First-principles data

With PBEsol+D3, we obtain for InS (010) (Pnnm) (5.3 Å film) a work function φ of 4.74 eV.